Simulation summary

Q: What does r²SCAN+rVV10 give for the (20-21) surface of LaPt (space group P-6m2, hexagonal)?
A: The surface energy γ is 0.82 J m-2.

Task: estimate the DFT (r2SCAN) result for the (010) surface of copper disulfide (space group Pnnm, orthorhombic).
Answer: work function Φ 5.31 eV

Task: estimate the DFT (r2SCAN) result for Hg3PCl3 (space group P-3m1, trigonal).
Answer: mass per unit volume 6.55 g cm⁻³, ΔE vs. competing phases 25 meV atom⁻¹ and energy of cohesion 1.84 eV atom⁻¹

Q: What does vdW-DF-cx give for thallium(I) fluoride (space group Pbcm, orthorhombic)?
A: The calculated energy gap is 2.90 eV.